Calculated properties

Task: estimate the transition-state theory on HSE06-D3(BJ)//r2SCAN+rVV10 result for the reaction O-H* + HfCp(NMe2)3 → O-Hf(C5H5)(NMe2)2* + HNMe2 (HfCp(NMe2)3 = (cyclopentadienyl)tris(dimethylamido)hafnium) at a full inhibitor layer of benzotriazole (bound by benzotriazole + OH* → C6H4N3* + H2O; 4.2 per nm²) on amorphous HfO2 with 6.7×10¹⁴ OH/cm² (1.19 nm² periodic slab, gas held at 10 Pa) (remark: not checked against measurements; a surface atom is drawn up, over an unknown barrier; from a constrained structure, not a true saddle; one patch of a glass that a learned potential made; with estimated vibrations).
Answer: log10 of the rate constant from the adsorbed state in s⁻¹ at 250 °C -37.0